Calculated properties

Compound & Symmetry & Case & Functional & Result \\
\hline
Hf2Ta3C5 & #166 & uniaxially strained by +1% along [1-100], zero transverse strain & DFT-PBEsol & mean nearest-neighbor separation 2.248 Å; shortest bond length from C to its first coordination sphere 2.231 Å; longest C bond length in the first coordination shell 2.314 Å \\
GaAlSb2 & #160 & strained +1.12% in shear between [1-100] and [11-20] & DFT-PBEsol & mean nearest-neighbor separation 2.650 Å; shortest bond length from Sb to its first coordination sphere 2.649 Å; longest Sb bond length in the first coordination shell 2.668 Å \\
Ga4AlP5 & #160 & strained +4.5% in shear between [11-20] and [1-100] & DFT-r2SCAN & mean nearest-neighbor separation 2.343 Å; shortest bond length from Al to its first coordination sphere 2.345 Å; longest Al bond length in the first coordination shell 2.379 Å \\
HfTiSe2Te2 & - & sheet & DFT-PBE & mean nearest-neighbor separation 2.670 Å; thickness between the outermost atoms 3.358 Å; cell parameter a 3.762 Å; lattice constant b 6.518 Å; mean Ti-site bond distance (CN = 6) 2.700 Å \\
In3GaSbAs3 & #25 & biaxially strained by +2% in the (001) plane, cell otherwise fixed & DFT-r2SCAN & mean nearest-neighbor separation 2.654 Å; shortest bond length from As to its first coordination sphere 2.574 Å; longest As bond length in the first coordination shell 2.688 Å \\
MoO3 & - & sheet, +0.75% biaxial strain in its plane & DFT-PBEsol & mean nearest-neighbor separation 1.763 Å; thickness between the outermost atoms 6.222 Å; shortest bond length from Mo to its first coordination sphere 1.673 Å; longest Mo bond length in the first coordination shell 2.145 Å \\
Ba3B6Ge2O16 & #2 & biaxially strained by +2% in the (001) plane, cell otherwise fixed & DFT-PBEsol & mean nearest-neighbor separation 1.608 Å; shortest bond length from O to its first coordination sphere 1.348 Å; longest O bond length in the first coordination shell 1.523 Å \\
CdI2-type titanium(IV) telluride & - & uniaxially strained by +2.4% along [1-100], zero transverse strain & PBE+D3(BJ) & mean nearest-neighbor separation 2.753 Å; shortest bond length from Ti to its first coordination sphere 2.753 Å; longest Ti bond length in the first coordination shell 2.770 Å \\
RbKLa2S4 & #12 & cell parameters taken from RbKHo2S4 & DFT-PBE & mean nearest-neighbor separation 2.923 Å; mean La-site bond distance (CN = 6) 2.845 Å \\
thallium indium sulfide-II & - & strained +6.75% in shear between [0001] and [11-20] & DFT-PBEsol & mean nearest-neighbor separation 2.703 Å; shortest bond length from S to its first coordination sphere 2.597 Å; longest S bond length in the first coordination shell 2.677 Å \\
dialuminum trisulfide (Al2S3) & #167 & cell parameters taken from Fe2S3 & DFT-PBEsol & mean nearest-neighbor separation 2.179 Å; mean Al-site bond distance (CN = 6) 2.225 Å \\
Sr2MgB2O6 & C2/m & +1.5% biaxial strain in the (010) plane, other dimensions held & DFT-PBE & mean nearest-neighbor separation 1.684 Å; shortest bond length from O to its first coordination sphere 1.387 Å; longest O bond length in the first coordination shell 1.401 Å \\
Ge3Si3N8 & #5 & biaxially strained by +2.4% in the (010) plane, cell otherwise fixed & DFT-PBE & mean nearest-neighbor separation 1.798 Å; shortest bond length from Ge to its first coordination sphere 1.874 Å; longest Ge bond length in the first coordination shell 1.917 Å \\
Sn2Ge3 & #8 & biaxially strained by +2.25% in the (001) plane, cell otherwise fixed & DFT-r2SCAN & mean nearest-neighbor separation 2.569 Å; shortest bond length from Ge to its first coordination sphere 2.490 Å; longest Ge bond length in the first coordination shell 2.743 Å \\
Sn2Ge3SiN8 & Cm & +2.4% uniaxial strain along [001], other dimensions held & DFT-PBEsol & mean nearest-neighbor separation 1.958 Å; shortest bond length from N to its first coordination sphere 1.910 Å; longest N bond length in the first coordination shell 2.160 Å \\
MgSn7O8 & #107 & strained +3.6% in shear between [100] and [001] & PBE+D3(BJ) & mean nearest-neighbor separation 2.187 Å; shortest bond length from Mg to its first coordination sphere 1.984 Å; longest Mg bond length in the first coordination shell 1.986 Å \\
B2 CoGa & #221 & uniaxially strained by -3.6% along [110], zero transverse strain & DFT-PBE & mean nearest-neighbor separation 2.436 Å; shortest bond length from Ga to its first coordination sphere 2.436 Å; longest Ga bond length in the first coordination shell 2.495 Å \\
RuCo5 & C2/m & -3% biaxial strain in the (100) plane, other dimensions held & DFT-PBEsol & mean nearest-neighbor separation 2.403 Å; shortest bond length from Co to its first coordination sphere 2.393 Å; longest Co bond length in the first coordination shell 2.501 Å \\
AgAuHgSiSe4 & #82 & - & DFT (LDA) & mean nearest-neighbor separation 2.412 Å; cell parameter a 5.827 Å; cell length c 11.51 Å; mean Se-site bond distance (CN = 4) 2.519 Å \\
HfCo6Ge6 & #191 & uniaxially strained by +2% along [11-20], zero transverse strain & DFT-PBEsol & mean nearest-neighbor separation 2.428 Å; shortest bond length from Ge to its first coordination sphere 2.394 Å; longest Ge bond length in the first coordination shell 2.632 Å \\
Ti3CoPd2Ge3 & #38 & strained +2.25% in shear between [010] and [001] & DFT-PBE & mean nearest-neighbor separation 2.494 Å; shortest bond length from Ti to its first coordination sphere 2.630 Å; longest Ti bond length in the first coordination shell 3.097 Å \\
Pb3Ti2O7 & #139 & cell parameters taken from Pb3Zr2O7 & DFT-r2SCAN & mean nearest-neighbor separation 2.157 Å; mean Ti-site bond distance (CN = 6) 2.027 Å \\
aluminum orthoarsenate (AlAsO4) & #152 & cell parameters taken from AlPO4 & DFT-r2SCAN & mean nearest-neighbor separation 1.690 Å; mean As-site bond distance (CN = 4) 1.681 Å \\
RuCoSn2 & #4 & biaxially strained by +1% in the (010) plane, cell otherwise fixed & DFT-PBE & mean nearest-neighbor separation 2.653 Å; shortest bond length from Ru to its first coordination sphere 2.666 Å; longest Ru bond length in the first coordination shell 3.227 Å \\